First-principles data

According to B2GP-PLYP-D3(BJ)//ωB97X-D3(BJ), the gas-phase ion-pair formation e⁻ + PtMe3(OH) → PtMe3⁺ + OH⁻ + e⁻ (remark: not checked against measurements) has a 0 K thermochemical threshold energy of 7.83 eV.